First-principles data

[r²SCAN] B2AsP (P-4m2): E_mix (ref. BP and BAs, both F-43m) = 15.95 meV/atom